Simulation summary

InNbZn2 in P4/mmm, no. 123 was studied in DFT-r2SCAN, where its dNN(Nb–Zn) equals 2.86 Å and its dNN(Zn–In) equals 2.86 Å.

Within r²SCAN+U, Cd2MnO6Pa in P-1, no. 2 is found to have a dNN(Mn–O) of 1.94 Å, a dNN(Pa–O) of 2.11 Å and a dNN(Cd–O) of 2.16 Å.

Within DFT-r2SCAN, O9P3TlZn in Pbcm, no. 57 is found to have a dNN(P–O) of 1.49 Å, a dNN(Zn–O) of 2.03 Å and a dNN(Tl–O) of 2.78 Å.

NpO5PTl in C2/c, no. 15 was studied in r²SCAN+U, where its dNN(P–O) equals 1.54 Å, its dNN(Np–O) equals 2.10 Å and its dNN(Tl–O) equals 2.58 Å.

Within r²SCAN+rVV10, S6SnSr5 in C2/m, no. 12 is found to have a dNN(Sn–S) of 2.98 Å and a dNN(Sr–S) of 2.98 Å.

Within DFT-r2SCAN, GaHfRh2 in P4/mmm, no. 123 is found to have a dNN(Rh–Ga) of 2.73 Å and a dNN(Rh–Hf) of 2.73 Å.

C10H16B2Cl6P2 in Cmc21, no. 36 was studied in r²SCAN+rVV10, where its dNN(C–H) equals 1.08 Å, its first-neighbor distance r(C–C) equals 1.39 Å, its dNN(C–P) equals 1.79 Å and its dNN(B–Cl) equals 1.83 Å.

GaIrRhTi in F-43m, no. 216 was studied in DFT-r2SCAN, where its dNN(Rh–Ga) equals 2.65 Å and its dNN(Ti–Ir) equals 2.65 Å.